Computed values

DFT-PBEsol predicts that ZrHf2C3 (I4/mmm) has a density of states within about 0.2 eV of the Fermi level of 0.141 states/eV per atom.

TASK gives the (10-10) surface of Zn4Sc2MgCa (R-3m) (6.8-Å-thick slab) a density of states within about 0.2 eV of the Fermi level of 0.528 states/eV per atom.

r2SCAN+SOC gives the (100) surface of CuPd2Hf (Pmmn) (4.5-Å-thick slab) a density of states within about 0.2 eV of the Fermi level of 0.422 states/eV per atom.

DFT (r2SCAN) gives the (100) surface of Ni4GeSi (Pmn21) (5.6 Å film) a density of states within about 0.2 eV of the Fermi level of 0.630 states/eV per atom.

r2SCAN+SOC gives the (10-10) surface of Rh3Y2Si (P6_3/mmc) (4.7-Å-thick slab) a density of states within about 0.2 eV of the Fermi level of 0.811 states/eV per atom.

r2SCAN-L gives ZrHf3C4 (P4/mmm) a density of states within about 0.2 eV of the Fermi level of 0.130 states/eV per atom.

r2SCAN+SOC gives HfTa6Mo2 (C2/m) a density of states within about 0.2 eV of the Fermi level of 0.945 states/eV per atom.

r2SCAN+rVV10 gives an ultrathin sheet of SbSe2 (R-3m) (4 monolayers) a density of states within about 0.2 eV of the Fermi level of 0.624 states/eV per atom.